Simulation summary

La6ZnBi2 (space group No. 189) was studied in r2SCAN+D4+SOC, where its near-Fermi-level density of states (DOS, window half-width ≈ 0.4 eV) equals 1.268 states/eV per atom.
A (110)-oriented surface of MgHfIr2 (space group No. 123) (6.8 Å thick film) was studied in DFT-r2SCAN (remark: doubtful), where its workfunction equals 4.56 eV.